{"formula": "ordered Hf0.5Ti0.5O2", "sg": "Pmma", "case": "Pmma order with 0% unlike pairs", "xc": "GGA-PBEsol", "average volume per atom [Å³ per atom]": 18.5}
{"formula": "HfZr2CN2", "sg": "C2/m", "xc": "GGA-PBEsol", "average volume per atom [Å³ per atom]": 12.0}